First-principles data

r²SCAN run on GdLiO₄Si [Pnma] finished: bulk modulus = 79 GPa
the study of a defect (r²SCAN, against HSE06's band edges) run on AlC₄NSi₄ [P3m1], Cu interstitial finished: defect's formation energy in mid-gap, under the growth that favours it = 4.01 eV, mid-gap cost of interstitial Cu from its element = 4.01 eV
r²SCAN run on orthorhombic perovskite KNbO₃ finished: electron mass in the lightest direction = 0.37 mₑ, electron mass in the heaviest direction = 0.99 mₑ, electrons' distance to the next band at their edge = 0.41 eV, electrons' least distance to the next band, among the states near their edge = 0.28 eV, distance from the electrons' edge to the other spin's = 0.00 eV, hole mass in the lightest direction = 1.28 mₑ
r²SCAN+U+rVV10 run on La₂NiO₄ (lanthanum nickel oxide) [Cmce] finished: bulk modulus = 146 GPa
r²SCAN run on BaTiP₂ (barium titanium phosphide) [R3̄m] finished: mean surface energy of the equilibrium shape = 0.39 J/m², share of the equilibrium shape on its main form of face = 63 %, flatness of the equilibrium shape = 1, elongation of the equilibrium shape = 1.37, sphericity of the equilibrium shape = 0.88, formation energy of a 5 nm particle = -1.019 eV per atom
r²SCAN run on KCo₂₀As₆ (potassium cobalt arsenide) [P3̄m1] finished: net moment = 1.29 μB/atom
r²SCAN run on Gd5Si3 [P63/mcm] finished: density = 7.07 g/cm³, energy above competing phases = 8 meV/atom, cohesive energy = 4.99 eV/atom, states at Fermi level = 0.27 per eV per atom; vs experimental value: density = 7.212 g/cm³ (X-ray)
r²SCAN+rVV10 run on Cr₂ZrTe₄ (chromium zirconium telluride) [P2₁/m] finished: energy of formation = -0.67 eV/atom
r²SCAN+rVV10 run on Na3(OH)Te [R3m] finished: density = 3.29 g/cm³, energy above competing phases = -3 meV/atom, cohesive energy = 3.14 eV/atom
HSE06 run on As₆In₂Sr₉Te₃ [C2/m] finished: computed least direct gap = 1.54 eV, computed band gap with spin-orbit coupling = 1.45 eV
r²SCAN run on Y3Au3Sb4 [I-43d] finished: density = 9.18 g/cm³, energy above competing phases = -43 meV/atom, cohesive energy = 4.20 eV/atom; vs experimental value: density = 9.35 g/cm³ (directly measured density)
r²SCAN run on Co₈Cu₃Si₈Ti₃V₅ [Pmm2], (101) surface plane, non-spin-polarized finished: surface energy = 2.20 J/m2
r²SCAN+rVV10 run on R-Nb₂O₅ finished: energy of formation = -2.90 eV/atom; vs experimental value: Nb2O5 (phase not stated): formation enthalpy = -2.82 eV/atom (298 K, combustion calorimetry)
r²SCAN run on AsB₂P [Cmmm], (310) surface plane finished: surface energy = 1.28 J/m2
r²SCAN+rVV10 run on MgCdBe₂S₄ (magnesium cadmium beryllium sulfide) [Pc] finished: density = 3.18 g/cm³, energy above competing phases = 45 meV/atom, cohesive energy = 4.09 eV/atom
r²SCAN+rVV10 run on Ac3SbAsN [Pnma] finished: energy of formation = -1.54 eV/atom
r²SCAN+rVV10 run on Ba₂Cr₂LiMg₄O₂₄P₄Tl [R3] finished: shear modulus = 44 GPa, Young's modulus = 108 GPa
PET-MAD, on structures that it relaxed and DFT didn't run on Ru3Rh [C2/m], (001) surface (remark: on (001), O next to Ru, H to Rh and Ru) finished: barrier to splitting gaseous H2O by a learned potential, which relaxed the structures = 0.37 eV, barrier to splitting adsorbed H2O by a learned potential, which relaxed the structures = 0.86 eV, transition-state energy for splitting H2O by a learned potential, which relaxed the structures = 0.37 eV
r²SCAN+rVV10 run on Li₂MgSbSe₄Tl [Cm] finished: bulk modulus = 31 GPa
r²SCAN run on CoGeO₄ [P4̄2₁m] (remark: the magnetic order is undecided) finished: net moment = 0.17 μB/atom
r²SCAN+rVV10 run on NaSn6Ge24TcTe32 [Cm] finished: net moment = 0.00 μB/atom
r²SCAN run on ThMnAs₂ (thorium manganese arsenide) [P3̄m1], elements: metals finished: energy of the cheapest swap of two unlike atoms = 0.33 eV
r²SCAN run on Sc2SiO5 [C2/c], (001) surface finished: surface energy = 1.40 J/m2
r²SCAN run on As₆CuGaMgSn₃ [P2₁], (001) surface plane (remark: on (001), O next to Mg, H to As) finished: barrier to splitting adsorbed H2O in r2SCAN = 0.62 eV, energy of H2O's fragments side by side in r2SCAN = -0.53 eV
r²SCAN run on NaBeN (sodium beryllium nitride) [P4/nmm], neutral vacancy on the N sublattice finished: change of the net moment by a vacancy = 1 μB
r²SCAN run on BiCu₆O₈ (bismuth copper oxide) [R3̄] finished: density = 7.12 g/cm³, energy above competing phases = 150 meV/atom, cohesive energy = 3.92 eV/atom, states at Fermi level = 0.24 per eV per atom
RPBE run on SbTe₂V₃ [Cmcm], (021) surface plane, slab: large finished: adsorption energy of H by RPBE = 0.01 eV
PBE0 run on Ba23Sr6NiO30 [P1] (remark: the magnetic order is undecided) finished: net moment = 0.03 μB/atom
a learned potential (on structures that it relaxed and DFT didn't) run on La5Al3Ti3O18 [C2/m], ion: Cu, by: interstitial, directions: 1 finished: migration barrier for interstitial Cu along the easiest path, by a learned potential = 5.38 eV
r²SCAN run on WRu₂Ir intermetallic [Cmcm], (041) surface plane finished: surface energy = 3.22 J/m2
r²SCAN+U run on EuMg3Mo6O16 [Pm] finished: energy of formation = -2.28 eV/atom
r²SCAN+rVV10 run on HIRb₂ [R3̄m] finished: shear modulus = 6 GPa, Young's modulus = 16 GPa